Calculated properties

Calculations on Sr2Ag (space group I4/mmm, No. 139) with PET-OMAD-S (machine-learned potential) yield a heat of formation of -0.15 eV atom⁻¹. Calculations on In4AlN3Sb2 (space group Cm, No. 8) with PET-OMat-S (machine-learned potential) yield a heat of formation of -0.01 eV atom⁻¹.